1. Al8Rh (I4/mmm, No. 139), (100) face, 4.2 Å thin film: DFT-PBEsol E_vac − E_F 4.30 eV
2. Co2PtNi2Al5 (P4/mmm), (110) surface, 8.0 Å film: DFT-r2SCAN E_vac − E_F 4.94 eV
3. ordered CoGa0.75Al0.25 (P4/mmm, No. 123), (110) face, 10.0 Å thin film: DFT-HSE06 E_vac − E_F 4.82 eV
4. CaRu4Sn6 (I-42m), (001) surface, 4.9 Å film: r²SCAN+SOC E_vac − E_F 4.54 eV
5. Sn4SbAs2 (I-42m, No. 121), (101) face, 5.2 Å thin film: DFT-r2SCAN E_vac − E_F 4.56 eV
6. γ-CuTi-type AgTi, (101) face, 5.4 Å thin film: rMS-RPBEl E_vac − E_F 3.71 eV
7. AuMgBa (P4/nmm, No. 129), (100) face, 13.4 Å thin film: vdW-DF3-opt1 E_vac − E_F 3.06 eV
8. Mo2W3Nb4 (P-3m1, No. 164), (10-10) face, 11.7 Å thin film: r²SCAN+SOC E_vac − E_F 3.96 eV